Relaxed structures from a DFT study of a neutral Sb atom on Si's site in clean Si(001)-2×1, strained by −1.5% in its plane

They can include metastable forms and reference structures, such as a clean host or a free molecule. Learned potentials proposed many of the starting structures, and made any amorphous part.

A slab (H32SbSi223, net moment 1 μB), relaxed in r2SCAN+rVV10 with the first 64 atoms held:
256
Lattice="15.1441 0 0 0 15.1441 0 0 0 32.5" pbc="T T F"
H 1.122 1.893 6
H 2.664 1.893 6
H 4.908 1.893 6
H 6.45 1.893 6
H 8.694 1.893 6
H 10.236 1.893 6
H 12.48 1.893 6
H 14.022 1.893 6
H 1.122 5.679 6
H 2.664 5.679 6
H 4.908 5.679 6
H 6.45 5.679 6
H 8.694 5.679 6
H 10.236 5.679 6
H 12.48 5.679 6
H 14.022 5.679 6
H 1.122 9.465 6
H 2.664 9.465 6
H 4.908 9.465 6
H 6.45 9.465 6
H 8.694 9.465 6
H 10.236 9.465 6
H 12.48 9.465 6
H 14.022 9.465 6
H 1.122 13.251 6
H 2.664 13.251 6
H 4.908 13.251 6
H 6.45 13.251 6
H 8.694 13.251 6
H 10.236 13.251 6
H 12.48 13.251 6
H 14.022 13.251 6
Si 0 1.893 6.98
Si 3.786 1.893 6.98
Si 7.572 1.893 6.98
Si 11.358 1.893 6.98
Si 0 5.679 6.98
Si 3.786 5.679 6.98
Si 7.572 5.679 6.98
Si 11.358 5.679 6.98
Si 0 9.465 6.98
Si 3.786 9.465 6.98
Si 7.572 9.465 6.98
Si 11.358 9.465 6.98
Si 0 13.251 6.98
Si 3.786 13.251 6.98
Si 7.572 13.251 6.98
Si 11.358 13.251 6.98
Si 0 0 8.354
Si 3.786 0 8.354
Si 7.572 0 8.354
Si 11.358 0 8.354
Si 0 3.786 8.354
Si 3.786 3.786 8.354
Si 7.572 3.786 8.354
Si 11.358 3.786 8.354
Si 0 7.572 8.354
Si 3.786 7.572 8.354
Si 7.572 7.572 8.354
Si 11.358 7.572 8.354
Si 0 11.358 8.354
Si 3.786 11.358 8.354
Si 7.572 11.358 8.354
Si 11.358 11.358 8.354
Si 1.893 0 9.723
Si 5.679 0 9.73
Si 9.465 0 9.723
Si 13.251 0.001 9.729
Si 1.893 3.786 9.722
Si 5.679 3.786 9.73
Si 9.465 3.786 9.723
Si 13.251 3.786 9.73
Si 1.893 7.572 9.722
Si 5.679 7.572 9.73
Si 9.465 7.572 9.722
Si 13.251 7.572 9.73
Si 1.893 11.358 9.722
Si 5.679 11.358 9.729
Si 9.465 11.358 9.723
Si 13.251 11.357 9.729
Si 1.893 1.893 11.093
Si 5.679 1.893 11.106
Si 9.465 1.893 11.093
Si 13.251 1.893 11.107
Si 1.893 5.679 11.092
Si 5.679 5.679 11.106
Si 9.465 5.679 11.093
Si 13.251 5.679 11.106
Si 1.893 9.465 11.093
Si 5.679 9.465 11.106
Si 9.465 9.465 11.093
Si 13.251 9.465 11.107
Si 1.893 13.251 11.093
Si 5.679 13.251 11.106
Si 9.465 13.251 11.093
Si 13.251 13.251 11.104
Si 0.008 1.893 12.474
Si 3.778 1.893 12.473
Si 7.58 1.892 12.474
Si 11.35 1.893 12.474
Si 0.008 5.679 12.473
Si 3.778 5.68 12.473
Si 7.58 5.679 12.474
Si 11.35 5.68 12.474
Si 0.008 9.465 12.473
Si 3.778 9.466 12.473
Si 7.58 9.465 12.473
Si 11.35 9.465 12.474
Si 0.006 13.25 12.471
Si 3.779 13.251 12.473
Si 7.579 13.25 12.473
Si 11.352 13.251 12.472
Si 3.771 0 13.847
Si 7.581 -0.001 13.848
Si 11.343 -0.001 13.847
Si 0.016 3.787 13.848
Si 3.776 3.787 13.847
Si 7.59 3.786 13.847
Si 11.349 3.787 13.849
Si 0.009 7.572 13.848
Si 3.769 7.573 13.848
Si 7.582 7.572 13.848
Si 11.341 7.572 13.849
Si 0.014 11.358 13.846
Si 3.777 11.358 13.848
Si 7.588 11.357 13.848
Si 11.35 11.36 13.847
Si 0.008 15.142 13.845
Si 13.248 0 15.196
Si 1.897 3.786 15.248
Si 5.684 3.785 15.193
Si 9.47 3.787 15.249
Si 13.256 3.787 15.198
Si 1.889 7.573 15.248
Si 5.674 7.575 15.196
Si 13.247 7.573 15.197
Si 1.895 11.361 15.244
Si 5.683 11.358 15.197
Si 9.471 11.361 15.246
Si 13.255 11.357 15.198
Si 1.888 15.139 15.243
Si 5.675 15.142 15.198
Si 9.462 15.14 15.245
Si 9.46 7.573 15.25
Si 1.887 1.888 16.625
Si 5.681 1.894 16.559
Si 9.472 1.889 16.627
Si 13.253 1.893 16.56
Si 1.89 5.68 16.634
Si 5.682 5.679 16.556
Si 9.467 5.68 16.636
Si 13.249 5.681 16.561
Si 1.885 9.47 16.629
Si 5.68 9.466 16.564
Si 9.47 9.469 16.631
Si 13.246 9.464 16.564
Si 5.68 13.249 16.564
Si 1.895 13.25 16.633
Si 9.463 13.25 16.635
Si 13.251 13.251 16.559
Si 3.817 1.88 17.959
Si 7.542 1.885 17.962
Si 11.398 1.89 17.971
Si 15.108 1.892 17.972
Si 3.827 5.681 17.966
Si 7.532 5.681 17.972
Si 11.396 5.683 17.977
Si 15.104 5.679 17.973
Si 3.815 9.478 17.964
Si 7.542 9.479 17.969
Si 11.393 9.463 17.98
Si 15.103 9.468 17.972
Si 3.825 13.248 17.975
Si 7.533 13.246 17.977
Si 11.395 13.249 17.968
Si 15.108 13.249 17.967
Si 7.538 -0.001 19.345
Si 3.797 3.778 19.326
Si 7.532 3.778 19.335
Si 11.396 3.785 19.341
Si 15.062 3.786 19.347
Si 3.84 7.581 19.331
Si 7.572 7.582 19.335
Si 15.096 7.573 19.345
Si 11.387 11.362 19.345
Si 15.06 11.361 19.347
Si 3.867 15.142 19.349
Si 11.435 15.14 19.343
Si 15.108 15.141 19.342
Si 11.43 7.57 19.36
Si 3.823 11.358 19.358
Si 7.499 11.359 19.364
Si 1.863 3.782 20.615
Si 9.461 3.794 20.626
Si 1.904 7.577 20.607
Si 9.494 7.577 20.643
Si 1.862 11.358 20.608
Si 9.446 11.35 20.624
Si 1.918 15.139 20.602
Si 9.488 15.142 20.602
Si 5.656 3.653 20.754
Si 13.222 3.786 20.829
Si 13.274 7.574 20.84
Si 5.709 7.713 20.759
Si 5.652 11.364 20.848
Si 13.217 11.361 20.825
Si 5.71 15.133 20.834
Si 13.277 15.135 20.824
Si 1.886 1.885 21.956
Si 9.476 1.889 21.95
Si 1.851 5.684 21.956
Si 9.491 5.676 21.984
Si 1.882 9.464 21.96
Si 9.454 9.472 21.988
Si 1.891 13.251 21.962
Si 9.465 13.256 21.957
Si 13.239 1.883 22.228
Si 13.231 5.674 22.249
Si 13.226 9.477 22.242
Si 13.238 13.248 22.247
Si 5.691 1.86 22.276
Sb 5.708 5.682 22.346
Si 5.698 9.496 22.297
Si 5.685 13.255 22.255
Si 3.67 1.787 23.515
Si 11.258 1.773 23.502
Si 0.082 1.981 23.495
Si 7.704 2.006 23.514
Si 0.068 5.565 23.517
Si 11.27 5.807 23.547
Si 3.667 9.356 23.511
Si 11.252 9.35 23.529
Si 7.71 9.517 23.542
Si 0.078 9.581 23.495
Si 0.091 13.131 23.508
Si 7.678 13.133 23.515
Si 3.687 13.374 23.513
Si 11.245 13.358 23.513
Si 3.492 5.828 23.645
Si 7.904 5.602 23.686
Si 2.79 11.371 24.248
Si 8.577 15.133 24.246
Si 2.721 3.753 24.307
Si 10.407 3.783 24.267
Si 0.938 7.582 24.275
Si 10.353 11.352 24.253
Si 0.983 15.131 24.253
Si 8.466 7.618 24.679
Si 3.195 0.005 25.013
Si 10.784 -0.001 25.008
Si 0.506 3.76 25.004
Si 8.146 11.348 24.993
Si 0.58 11.352 24.998
Si 8.218 3.725 25.077
Si 3.134 7.647 25.096
Si 10.826 7.591 25.053

A slab (H32SbSi223, net moment 1 μB), relaxed in r2SCAN+rVV10 with the first 64 atoms held:
256
Lattice="15.1441 0 0 0 15.1441 0 0 0 32.5" pbc="T T F"
H 1.122 1.893 6
H 2.664 1.893 6
H 4.908 1.893 6
H 6.45 1.893 6
H 8.694 1.893 6
H 10.236 1.893 6
H 12.48 1.893 6
H 14.022 1.893 6
H 1.122 5.679 6
H 2.664 5.679 6
H 4.908 5.679 6
H 6.45 5.679 6
H 8.694 5.679 6
H 10.236 5.679 6
H 12.48 5.679 6
H 14.022 5.679 6
H 1.122 9.465 6
H 2.664 9.465 6
H 4.908 9.465 6
H 6.45 9.465 6
H 8.694 9.465 6
H 10.236 9.465 6
H 12.48 9.465 6
H 14.022 9.465 6
H 1.122 13.251 6
H 2.664 13.251 6
H 4.908 13.251 6
H 6.45 13.251 6
H 8.694 13.251 6
H 10.236 13.251 6
H 12.48 13.251 6
H 14.022 13.251 6
Si 0 1.893 6.98
Si 3.786 1.893 6.98
Si 7.572 1.893 6.98
Si 11.358 1.893 6.98
Si 0 5.679 6.98
Si 3.786 5.679 6.98
Si 7.572 5.679 6.98
Si 11.358 5.679 6.98
Si 0 9.465 6.98
Si 3.786 9.465 6.98
Si 7.572 9.465 6.98
Si 11.358 9.465 6.98
Si 0 13.251 6.98
Si 3.786 13.251 6.98
Si 7.572 13.251 6.98
Si 11.358 13.251 6.98
Si 0 0 8.354
Si 3.786 0 8.354
Si 7.572 0 8.354
Si 11.358 0 8.354
Si 0 3.786 8.354
Si 3.786 3.786 8.354
Si 7.572 3.786 8.354
Si 11.358 3.786 8.354
Si 0 7.572 8.354
Si 3.786 7.572 8.354
Si 7.572 7.572 8.354
Si 11.358 7.572 8.354
Si 0 11.358 8.354
Si 3.786 11.358 8.354
Si 7.572 11.358 8.354
Si 11.358 11.358 8.354
Si 1.893 0 9.722
Si 5.679 0 9.73
Si 9.465 0 9.723
Si 13.251 0.001 9.729
Si 1.893 3.786 9.722
Si 5.679 3.786 9.73
Si 9.465 3.786 9.723
Si 13.251 3.786 9.73
Si 1.893 7.572 9.722
Si 5.679 7.572 9.73
Si 9.465 7.572 9.723
Si 13.251 7.572 9.73
Si 1.893 11.358 9.722
Si 5.679 11.358 9.73
Si 9.465 11.358 9.723
Si 13.251 11.357 9.729
Si 1.893 1.893 11.093
Si 5.679 1.893 11.106
Si 9.465 1.893 11.093
Si 13.251 1.893 11.107
Si 1.893 5.679 11.092
Si 5.679 5.679 11.107
Si 9.465 5.679 11.093
Si 13.251 5.679 11.106
Si 1.893 9.465 11.093
Si 5.679 9.465 11.106
Si 9.465 9.465 11.093
Si 13.251 9.465 11.107
Si 1.893 13.251 11.093
Si 5.679 13.251 11.106
Si 9.465 13.251 11.093
Si 13.251 13.251 11.104
Si 0.009 1.893 12.473
Si 3.778 1.893 12.473
Si 7.58 1.892 12.474
Si 11.35 1.893 12.474
Si 0.008 5.679 12.473
Si 3.778 5.68 12.474
Si 7.58 5.679 12.474
Si 11.35 5.679 12.474
Si 0.008 9.465 12.473
Si 3.778 9.465 12.474
Si 7.58 9.465 12.474
Si 11.35 9.465 12.474
Si 0.006 13.251 12.471
Si 3.779 13.251 12.473
Si 7.579 13.251 12.473
Si 11.352 13.251 12.471
Si 3.771 0 13.847
Si 7.581 -0.001 13.848
Si 11.343 -0.001 13.847
Si 0.016 3.787 13.847
Si 3.776 3.787 13.847
Si 7.59 3.786 13.847
Si 11.349 3.787 13.849
Si 0.009 7.572 13.848
Si 3.77 7.573 13.849
Si 7.582 7.572 13.849
Si 11.341 7.572 13.849
Si 0.014 11.359 13.846
Si 3.777 11.358 13.848
Si 7.588 11.358 13.848
Si 11.35 11.36 13.847
Si 0.008 15.142 13.846
Si 13.248 0 15.196
Si 1.897 3.786 15.248
Si 5.684 3.786 15.194
Si 9.469 3.786 15.249
Si 13.257 3.786 15.196
Si 1.889 7.573 15.249
Si 5.675 7.575 15.197
Si 13.247 7.573 15.196
Si 1.895 11.361 15.245
Si 5.683 11.358 15.197
Si 9.47 11.361 15.246
Si 13.255 11.358 15.196
Si 1.889 15.14 15.244
Si 5.675 15.142 15.198
Si 9.462 15.14 15.246
Si 9.46 7.573 15.25
Si 1.888 1.888 16.626
Si 5.681 1.894 16.558
Si 9.473 1.889 16.627
Si 13.252 1.893 16.561
Si 1.891 5.679 16.634
Si 5.682 5.679 16.558
Si 9.465 5.68 16.636
Si 13.25 5.68 16.559
Si 1.887 9.47 16.629
Si 5.681 9.466 16.565
Si 9.469 9.47 16.63
Si 13.247 9.465 16.561
Si 5.68 13.249 16.563
Si 1.896 13.251 16.634
Si 9.463 13.25 16.636
Si 13.25 13.251 16.56
Si 3.818 1.881 17.959
Si 7.542 1.884 17.961
Si 11.398 1.891 17.973
Si 15.108 1.891 17.972
Si 3.827 5.681 17.967
Si 7.532 5.681 17.974
Si 11.396 5.68 17.973
Si 15.105 5.679 17.972
Si 3.816 9.478 17.965
Si 7.542 9.477 17.971
Si 11.394 9.466 17.975
Si 15.103 9.469 17.971
Si 3.825 13.247 17.976
Si 7.532 13.246 17.977
Si 11.395 13.25 17.97
Si 15.108 13.252 17.968
Si 3.867 -0.001 19.349
Si 7.537 -0.001 19.344
Si 3.8 3.778 19.326
Si 7.53 3.777 19.334
Si 11.392 3.786 19.344
Si 15.064 3.785 19.346
Si 3.845 7.581 19.332
Si 7.57 7.581 19.34
Si 11.43 7.571 19.349
Si 15.103 7.573 19.343
Si 11.383 11.362 19.346
Si 15.062 11.362 19.345
Si 11.433 15.141 19.345
Si 15.106 15.141 19.346
Si 3.827 11.358 19.359
Si 7.498 11.359 19.363
Si 1.865 3.781 20.613
Si 9.456 3.793 20.631
Si 1.909 7.577 20.608
Si 9.502 7.576 20.637
Si 1.865 11.357 20.606
Si 9.443 11.351 20.626
Si 1.918 15.14 20.604
Si 9.486 15.142 20.603
Si 5.656 3.659 20.758
Si 13.222 3.781 20.827
Si 13.273 7.575 20.829
Si 5.707 7.71 20.768
Si 13.218 11.367 20.821
Si 5.708 15.133 20.833
Si 13.274 15.136 20.829
Si 5.655 11.359 20.853
Si 1.887 1.886 21.959
Si 9.472 1.886 21.955
Si 1.86 5.682 21.954
Si 9.466 5.679 21.985
Si 1.889 9.466 21.961
Si 9.425 9.467 21.983
Si 1.891 13.249 21.96
Si 9.46 13.257 21.96
Si 13.237 1.885 22.237
Si 13.255 5.678 22.236
Si 13.249 9.475 22.228
Si 5.692 1.86 22.273
Si 5.718 9.495 22.309
Si 13.234 13.248 22.253
Si 5.684 13.255 22.253
Sb 5.732 5.679 22.36
Si 3.673 1.787 23.516
Si 11.252 1.764 23.507
Si 0.084 1.988 23.499
Si 7.7 2.016 23.52
Si 0.082 5.564 23.518
Si 11.285 5.716 23.519
Si 3.678 9.356 23.511
Si 11.263 9.437 23.492
Si 0.088 9.587 23.5
Si 0.091 13.134 23.507
Si 7.673 13.137 23.519
Si 3.686 13.371 23.51
Si 11.238 13.366 23.518
Si 3.505 5.823 23.639
Si 7.723 9.428 23.572
Si 7.925 5.715 23.726
Si 2.792 11.367 24.247
Si 0.987 15.135 24.25
Si 10.372 3.746 24.302
Si 2.73 3.753 24.313
Si 0.945 7.584 24.274
Si 10.314 11.385 24.282
Si 8.567 15.14 24.258
Si 10.428 7.585 24.626
Si 3.197 0.002 25.011
Si 10.778 -0.001 25.016
Si 0.512 3.762 25.012
Si 8.105 11.321 24.973
Si 0.581 11.358 25.004
Si 8.179 3.769 25.058
Si 3.139 7.643 25.088
Si 8.108 7.627 25.086

A slab (H32SbSi223, net moment 1 μB), relaxed in r2SCAN+rVV10 with the first 64 atoms held:
256
Lattice="15.1441 0 0 0 15.1441 0 0 0 32.5" pbc="T T F"
H 1.122 1.893 6
H 2.664 1.893 6
H 4.908 1.893 6
H 6.45 1.893 6
H 8.694 1.893 6
H 10.236 1.893 6
H 12.48 1.893 6
H 14.022 1.893 6
H 1.122 5.679 6
H 2.664 5.679 6
H 4.908 5.679 6
H 6.45 5.679 6
H 8.694 5.679 6
H 10.236 5.679 6
H 12.48 5.679 6
H 14.022 5.679 6
H 1.122 9.465 6
H 2.664 9.465 6
H 4.908 9.465 6
H 6.45 9.465 6
H 8.694 9.465 6
H 10.236 9.465 6
H 12.48 9.465 6
H 14.022 9.465 6
H 1.122 13.251 6
H 2.664 13.251 6
H 4.908 13.251 6
H 6.45 13.251 6
H 8.694 13.251 6
H 10.236 13.251 6
H 12.48 13.251 6
H 14.022 13.251 6
Si 0 1.893 6.98
Si 3.786 1.893 6.98
Si 7.572 1.893 6.98
Si 11.358 1.893 6.98
Si 0 5.679 6.98
Si 3.786 5.679 6.98
Si 7.572 5.679 6.98
Si 11.358 5.679 6.98
Si 0 9.465 6.98
Si 3.786 9.465 6.98
Si 7.572 9.465 6.98
Si 11.358 9.465 6.98
Si 0 13.251 6.98
Si 3.786 13.251 6.98
Si 7.572 13.251 6.98
Si 11.358 13.251 6.98
Si 0 0 8.354
Si 3.786 0 8.354
Si 7.572 0 8.354
Si 11.358 0 8.354
Si 0 3.786 8.354
Si 3.786 3.786 8.354
Si 7.572 3.786 8.354
Si 11.358 3.786 8.354
Si 0 7.572 8.354
Si 3.786 7.572 8.354
Si 7.572 7.572 8.354
Si 11.358 7.572 8.354
Si 0 11.358 8.354
Si 3.786 11.358 8.354
Si 7.572 11.358 8.354
Si 11.358 11.358 8.354
Si 1.893 0 9.722
Si 5.679 0 9.729
Si 9.465 0 9.722
Si 13.251 0 9.727
Si 1.893 3.786 9.722
Si 5.679 3.786 9.73
Si 9.465 3.785 9.723
Si 13.251 3.786 9.73
Si 1.893 7.572 9.722
Si 5.679 7.572 9.73
Si 9.465 7.572 9.723
Si 13.251 7.572 9.729
Si 1.893 11.359 9.722
Si 5.679 11.359 9.73
Si 9.465 11.359 9.723
Si 13.251 11.359 9.73
Si 1.893 1.893 11.093
Si 5.679 1.892 11.106
Si 9.465 1.892 11.093
Si 13.251 1.891 11.104
Si 1.893 5.679 11.092
Si 5.679 5.679 11.106
Si 9.466 5.679 11.093
Si 13.251 5.679 11.106
Si 1.893 9.465 11.092
Si 5.679 9.465 11.106
Si 9.466 9.465 11.093
Si 13.251 9.465 11.106
Si 1.893 13.252 11.093
Si 5.679 13.252 11.107
Si 9.465 13.252 11.093
Si 13.251 13.254 11.104
Si 0.007 1.89 12.471
Si 3.779 1.891 12.474
Si 7.58 1.891 12.474
Si 11.352 1.89 12.473
Si 0.008 5.679 12.473
Si 3.778 5.678 12.473
Si 7.58 5.678 12.473
Si 11.351 5.679 12.474
Si 0.008 9.465 12.473
Si 3.778 9.467 12.473
Si 7.58 9.466 12.473
Si 11.351 9.466 12.474
Si 0.007 13.254 12.472
Si 3.779 13.253 12.474
Si 7.58 13.253 12.474
Si 11.351 13.255 12.472
Si 0.011 3.782 13.843
Si 3.776 3.785 13.847
Si 7.59 3.784 13.847
Si 11.353 3.783 13.844
Si 0.008 7.572 13.847
Si 3.768 7.573 13.846
Si 7.584 7.572 13.846
Si 11.342 7.572 13.848
Si 0.011 11.361 13.843
Si 3.776 11.36 13.847
Si 7.59 11.359 13.847
Si 11.353 11.362 13.844
Si 0.012 0 13.85
Si 3.771 0 13.851
Si 7.582 0 13.852
Si 11.341 0 13.852
Si 5.675 0 15.202
Si 13.249 0 15.197
Si 1.891 3.776 15.24
Si 5.683 3.781 15.194
Si 9.475 3.776 15.242
Si 13.256 3.784 15.199
Si 1.888 7.572 15.248
Si 5.675 7.572 15.192
Si 9.461 7.572 15.249
Si 13.247 7.572 15.198
Si 1.891 11.368 15.24
Si 5.683 11.363 15.194
Si 9.475 11.368 15.242
Si 13.256 11.36 15.199
Si 1.892 0 15.253
Si 9.46 0 15.255
Si 1.895 1.893 16.639
Si 5.681 1.894 16.566
Si 9.466 1.893 16.641
Si 13.252 1.891 16.563
Si 1.878 5.668 16.621
Si 5.681 5.678 16.553
Si 9.478 5.669 16.622
Si 13.249 5.679 16.562
Si 1.878 9.476 16.621
Si 5.682 9.466 16.554
Si 9.479 9.475 16.622
Si 13.248 9.465 16.562
Si 5.682 13.25 16.567
Si 1.895 13.252 16.639
Si 9.466 13.251 16.641
Si 13.252 13.253 16.563
Si 3.814 5.642 17.946
Si 3.814 9.502 17.946
Si 3.827 1.893 17.979
Si 7.533 1.896 17.98
Si 11.399 1.891 17.975
Si 15.108 1.891 17.974
Si 7.544 5.643 17.952
Si 11.397 5.678 17.979
Si 15.103 5.676 17.975
Si 7.545 9.502 17.953
Si 11.397 9.465 17.979
Si 15.102 9.469 17.975
Si 7.533 13.249 17.981
Si 3.827 13.251 17.979
Si 11.399 13.253 17.975
Si 15.108 13.254 17.974
Si 3.731 7.572 19.243
Si 7.688 7.572 19.246
Si 11.393 3.783 19.347
Si 15.063 3.783 19.349
Si 15.091 7.572 19.347
Si 11.393 11.361 19.348
Si 15.063 11.362 19.349
Si 3.867 0 19.355
Si 7.536 0 19.352
Si 11.433 0 19.352
Si 15.106 0 19.353
Si 3.825 3.781 19.366
Si 7.505 3.781 19.371
Si 11.439 7.571 19.356
Si 3.826 11.363 19.366
Si 7.507 11.363 19.373
Si 1.918 0 20.61
Si 9.486 0.001 20.612
Si 1.864 3.782 20.611
Si 9.454 3.79 20.626
Si 1.882 7.572 20.626
Si 1.864 11.362 20.61
Si 9.456 11.354 20.629
Si 9.524 7.569 20.658
Si 5.707 0 20.84
Si 13.274 0.001 20.836
Si 13.222 3.782 20.832
Si 13.273 7.572 20.838
Si 13.222 11.363 20.831
Si 5.657 3.76 20.856
Sb 5.713 7.572 20.885
Si 5.658 11.384 20.856
Si 1.891 1.891 21.966
Si 9.465 1.889 21.965
Si 1.901 5.671 21.967
Si 9.412 5.664 21.993
Si 1.901 9.473 21.966
Si 9.416 9.476 21.99
Si 1.89 13.252 21.965
Si 9.467 13.257 21.964
Si 13.257 5.676 22.243
Si 13.258 9.469 22.241
Si 13.238 13.253 22.25
Si 5.687 1.873 22.269
Si 13.237 1.893 22.251
Si 5.687 13.272 22.27
Si 5.717 5.511 22.436
Si 5.716 9.631 22.435
Si 3.68 1.779 23.522
Si 11.246 1.779 23.517
Si 0.089 2.002 23.508
Si 7.684 2.011 23.529
Si 0.102 5.563 23.516
Si 11.258 5.703 23.5
Si 11.261 9.444 23.5
Si 0.102 9.58 23.515
Si 0.089 13.142 23.507
Si 7.686 13.136 23.527
Si 3.679 13.365 23.521
Si 11.248 13.371 23.517
Si 7.742 5.677 23.622
Si 3.659 5.774 23.556
Si 3.658 9.37 23.554
Si 7.743 9.461 23.618
Si 0.981 0 24.254
Si 8.577 0.001 24.255
Si 2.768 3.766 24.289
Si 10.329 3.751 24.302
Si 0.981 7.571 24.266
Si 2.763 11.378 24.284
Si 10.337 11.396 24.302
Si 10.345 7.574 24.536
Si 3.188 0 25.014
Si 10.786 0.003 25.014
Si 0.552 3.775 25.015
Si 8.127 3.794 25.032
Si 3.189 7.573 25.035
Si 8.049 7.572 25.018
Si 8.135 11.348 25.018
Si 0.547 11.368 25.016
